crystal  space group  system  functional  calculated smallest direct gap [eV]
Mg₂SSe₅Zn₄  P3m1, no. 156  (0001) in-plane biaxial strain of +1.6%, no out-of-plane cell relaxation  HSE06@PBE  2.363